At the r²SCAN+rVV10//rev-vdW-DF2 level, the reaction CH3* → CH2* + H* on Si-terminated ZrSi2(021) (axes c < a < b) (remark: not checked against measurements) shows a reaction energy for separately adsorbed reactants and products of 0.30 eV.

At the RPBE//rev-vdW-DF2 level, the reaction (Cp)* → cyclo[CCHCHCHCH]* + H* on Si-terminated MnP-type RhSi(011) (axes b < a < c) (remark: not checked against measurements) shows a reaction energy for separately adsorbed reactants and products of 0.39 eV.

At the optB88-vdW//rev-vdW-DF2 level, the surface reaction Ta(CH<sub>3</sub>)<sub>3</sub>Cl<sub>2</sub>* → Ta(CH<sub>3</sub>)<sub>2</sub>Cl<sub>2</sub>* + CH<sub>3</sub>* on the N termination of ε-phase TaN(10-11) (remark: this method puts whole depositions too far uphill) shows a reaction energy for separately adsorbed reactants and products of -1.08 eV.

At the optB88-vdW//rev-vdW-DF2 level, the elementary step CH<sub>3</sub>F* + * → CH<sub>3</sub>* + F* on Cu(111) (remark: not checked against measurements) shows a reaction energy for separately adsorbed reactants and products of -0.23 eV.

At the RPBE//r²SCAN+rVV10 level, the reaction Ga-O-H* + Hf(NMe2)4 → Ga-O-Hf(NMe2)3* + HNMe2 (next cycle's ligand exchange; following O-H* + GaMe3 → O-GaMe2* + CH4 and then O-GaMe2* + H2O → O-GaMe(OH)* + CH4 and then O-GaMe(OH)* + H2O → O-Ga(OH)2* + CH4; the grafted Ga is bonded to one O and one OH of the surface) on hydroxylated α-cristobalite SiO<sub>2</sub>(101) with 4.9 single silanols per nm² (1.63 nm² cell) (remark: not checked against measurements; other bonds change too) shows an energy of the separated products relative to the separated reactants of -0.34 eV, an energy of reaction from isolated reactants to adsorbed products, before any product desorbs of -0.89 eV and an energy of desorption of the gaseous product of 0.54 eV.

At the r²SCAN+rVV10//rev-vdW-DF2 level, the reaction Ir(CH3C(O)CHC(CH2)O)(acac)* → Ir(acac)* + CH3C(O)CHC(CH2)O* on Al/Ir-terminated IrAl(110) (acac: acetylacetonate) (remark: this method puts whole depositions too far uphill) shows a reaction energy for separately adsorbed reactants and products of -0.17 eV.

According to rev-vdW-DF2//r²SCAN+rVV10, the reaction O-H* + Hf(OtBu)4 → O-Hf(OtBu)3* + tBuOH (Hf(OtBu)4 = tetrakis(tert-butoxo)hafnium) at a full inhibitor layer of acetylacetone (enol) (bound by Hacac + OH* → C5H7O2* + H2O; 3.3 per nm²), less one molecule per cell, on amorphous HfO<sub>2</sub> with 6.7 OH/nm² (1.19 nm² cell) (remark: not checked against measurements; a surface atom is drawn up, over an unknown barrier; one patch of a glass that a learned potential made) has an E(adsorbed products) − E(separated reactants) of 0.93 eV and a reaction energy between isolated reactants and isolated products of 1.15 eV.

According to optB88-vdW//rev-vdW-DF2, loss of one H from AlH<sub>3</sub>(N(CH<sub>3</sub>)<sub>3</sub>)* to form AlH<sub>2</sub>(N(CH<sub>3</sub>)<sub>3</sub>)* and H* on iridium (111) (remark: this method puts whole depositions too far uphill) has a reaction energy for separately adsorbed reactants and products of -0.09 eV.

According to r²SCAN+rVV10, the reaction [C2H3O2]* + Mo(NMe2)4 → NMe2* + [C2H3O2]Mo(NMe2)3 (Mo(NMe2)4 = tetrakis(dimethylamido)molybdenum) at a full inhibitor layer of acetic acid (bound by AcOH + NH2* → C2H3O2* + NH3; 4.3 per nm²), less one molecule per cell, on amorphous Si3N4 with 4.3 NH2 and 4.3 NH per nm² (1.16 nm² cell) (remark: not checked against measurements; its edge-sharing tetrahedra may be unusually reactive; one patch of a glass that a learned potential made; the slab has a lower form) has an E(adsorbed products) − E(separated reactants) of -1.25 eV and a reaction energy between isolated reactants and isolated products of -0.42 eV.

At the optB88-vdW//r²SCAN+rVV10 level, the reaction O-H* + AlMe2(OiPr) → O-AlMe(OiPr)* + CH4 (AlMe2(OiPr) = isopropoxodimethylaluminium) on TiN(111) surface with a full O monolayer at bulk-continuation N sites, one in three O present as O-H (0.93 nm² cell) (remark: not checked against measurements) shows a reaction energy between isolated reactants and isolated products of -2.97 eV.

At the HSE06-D3(BJ)//r²SCAN+rVV10 level, the etch step (*Si)SiH3 + H(g) → *Si• + SiH4(g) (H• breaking the last Si-Si back bond; once the site has reacted with 2 H2) on hydrogen-passivated Si<sub>0.5</sub>Ge<sub>0.5</sub>(100)-2×1 surface with a single H bonded to every dimer atom (at a site with one Si that starts bonded to H at 1.48, H at 1.49, H at 1.49 and Si at 2.35 Å, whose 2.35 Å bond breaks, 1.22 nm² cell) (remark: not checked against measurements; may include the relief of strain in an etched pit; one random arrangement of the alloy) shows a ΔE<sub>rxn</sub> with reactants and products at infinite separation of -1.09 eV, a ΔE<sub>rxn</sub> from isolated reactants to adsorbed products (before desorption) of -1.46 eV and a desorption energy E<sub>des</sub> of the volatile product of 0.37 eV.

At the PBE0-D3(BJ) on r²SCAN+rVV10 geometries level, the reaction As-Se + H2O → As-OH + H-Se of one molecule with one As-Se bond in amorphous As2Se3 (at one 2.52 Å bond picked for a low transition state, with the attacked As bonded to 3 Se, and the leaving Se to 2 As at an angle of 87° to the bond) (remark: the same calculation in r2SCAN+rVV10 missed its lab check on reaction energies; a learned potential made the glass; includes a lasting rearrangement of the glass) shows a ΔE<sub>r</sub> with respect to the isolated gas molecule and the empty glass host (exothermic if < 0) of 0.22 eV.

At the RPBE//rev-vdW-DF2 level, the reaction SiN(CH3)2* → N(CH3)2* + Si* on Si-terminated C54-TiSi2(111) (remark: not checked against measurements; the surface itself rearranges) shows a reaction energy for separately adsorbed reactants and products of 0.02 eV.

According to optB88-vdW//rev-vdW-DF2, the reaction MoCp2Cl2* + Si* → MoCp2Cl* + SiCl* on Mo(110) (remark: this method puts whole depositions too far uphill) has a reaction energy for separately adsorbed reactants and products of -2.26 eV.

At the PBE0-D3(BJ) on r²SCAN+rVV10 geometries level, the reaction Si-H + H2S → Si-SH + H2 of one molecule with one Si-H bond in amorphous Si<sub>44</sub>N<sub>62</sub>H<sub>26</sub> (a model of SiN:H at 20 at.% H concentration) (lowest found in a search over such bonds) (remark: the same calculation in r2SCAN+rVV10 missed its lab check on reaction energies; the glass is a bond-switching model) shows a reaction energy E<sub>rxn</sub> (w.r.t. the isolated molecule and bare glass, by-product outgassed, negative if downhill) of -0.98 eV.

At the RPBE//rev-vdW-DF2 level, the reaction SiF3CH3* → SiF2CH3* + F* on Si-terminated PtSi(011) (axes b < a < c) (remark: not checked against measurements) shows a reaction energy for separately adsorbed reactants and products of -0.87 eV.